Mo3S5Te (space group Cm) was studied in r2SCAN+SOC (remark: doubtful: it includes the strain energy of another functional's geometry), where its formation energy per atom equals -0.85 eV atom⁻¹.
Within PET-MAD-S 1.6 (machine-learned potential), Bi2RbBr7 (space group P-1, triclinic) is found to have a formation energy per atom of -1.22 eV atom⁻¹.
Within PET-OMat-S (machine-learned potential), ordered Sn0.25Ge0.75S0.5Te0.25Se0.25 (space group Cm, monoclinic) is found to have a formation energy per atom of -0.22 eV atom⁻¹.
Within hybrid DFT (HSE06), InRu2Ta (space group Fm-3m, cubic) (remark: doubtful: it includes the strain energy of another functional's geometry) is found to have a formation energy per atom of -0.58 eV atom⁻¹.
Ra2TeH2 (space group I4/mmm, tetragonal) was studied in hybrid DFT (HSE06), where its formation energy per atom equals -1.04 eV atom⁻¹.
Hf2FeLiO6 (space group R3, rhombohedral) was studied in DFT-PBEsol (remark: doubtful: two programs disagree under PBEsol), where its formation energy per atom equals -2.65 eV atom⁻¹.
NiPd3S8 (space group R-3m, rhombohedral) was studied in DFT (LDA) (remark: doubtful: it includes the strain energy of another functional's geometry), where its formation energy per atom equals -0.41 eV atom⁻¹.
Within DFT (r2SCAN), RhMoZr2 (space group Fm-3m, cubic) is found to have a formation energy per atom of -0.46 eV atom⁻¹.
ordered Hf0.75Ti0.25O2 (space group Immm, orthorhombic) was studied in SevenNet-l3i5 (machine-learned potential), where its formation energy per atom equals -3.39 eV atom⁻¹.
Within SOGGA, LuCuCoAsP (space group C2221) (remark: doubtful: it includes the strain energy of another functional's geometry) is found to have a formation energy per atom of -0.71 eV atom⁻¹.
Within DFT-PBEsol, Cu2Pd3W (space group P4/mmm, tetragonal) is found to have a formation energy per atom of -0.09 eV atom⁻¹.
A sheet of NbSn2S6 (space group R-3) (1 layer) was studied in rVV10, where its formation energy per atom equals -0.58 eV atom⁻¹.
Within r2SCAN+D3(BJ), an ultrathin sheet of AgHS (space group Aem2, orthorhombic) (1 layer thick) is found to have a formation energy per atom of -0.10 eV atom⁻¹.
Within DFT-PBEsol, Ru6TiScB (space group F-43m, cubic) is found to have a formation energy per atom of -0.25 eV atom⁻¹.
In3YLa2Se5S (space group P1, triclinic) was studied in DFT (r2SCAN), where its formation energy per atom equals -1.56 eV atom⁻¹.
Tl4HgS2 (space group P-1, triclinic) was studied in DFT (r2SCAN), where its formation energy per atom equals -0.35 eV atom⁻¹.
AgCu4 (space group P4/mmm) was studied in MACE-MPA-0 (machine-learned potential), where its formation energy per atom equals 0.06 eV atom⁻¹.
MnV5B8 (space group C2) was studied in SevenNet-0 (machine-learned potential), where its formation energy per atom equals -0.80 eV atom⁻¹.
Ni4CuAg4 (space group C2/m, monoclinic) was studied in DFT-PBEsol, where its formation energy per atom equals 0.14 eV atom⁻¹.
Ni2Ir8V (space group C2/m, monoclinic) was studied in hybrid DFT (HSE06) (remark: doubtful: it includes the strain energy of another functional's geometry), where its formation energy per atom equals -0.13 eV atom⁻¹.
Au3Pd2CuCa6 (space group Cmmm, orthorhombic) was studied in DFT (LDA) (remark: doubtful: it includes the strain energy of another functional's geometry), where its formation energy per atom equals -0.62 eV atom⁻¹.
Within DFT-PBEsol, WTa4C5 (space group C2/m, monoclinic) is found to have a formation energy per atom of -0.52 eV atom⁻¹.
Within DFT (r2SCAN), Al4Cu2Ir2Ru (space group I-4m2, tetragonal) is found to have a formation energy per atom of -0.06 eV atom⁻¹.
Al5B2N7 (space group R3m) was studied in DFT (LDA) (remark: doubtful: it includes the strain energy of another functional's geometry), where its formation energy per atom equals -1.41 eV atom⁻¹.